First-principles data

[HSE06] MgBeZn4S6 (space group Cm), -1% uniaxial strain along [100]: conduction-band effective mass = 0.24 m₀
[r2SCAN+D3(BJ)] C9H3F2NO2S (space group C2/c): conduction-band effective mass = 5.87 m₀
[HSE06] Li10SiP2Se12 (space group P42mc), +1% uniaxial strain along [100]: conduction-band effective mass = 0.46 m₀
[PBEsol] rhombohedral Al4C3 (space group R-3m): conduction-band effective mass = 0.34 m₀
[HSE06] K2Na2PoS (space group P4/nmm): conduction-band effective mass = 0.23 m₀
[HSE06] LiGaSTe (space group Cc) (remark: doubtful): conduction-band effective mass = 0.30 m₀
[PBEsol] alpha-BiFeO3, +3.6% shear strain between [1-100] and [11-20]: conduction-band effective mass = 3.89 m₀
[PBEsol] InGaS3 (space group P61), +2% biaxial strain in the (0001) plane: conduction-band effective mass = 0.22 m₀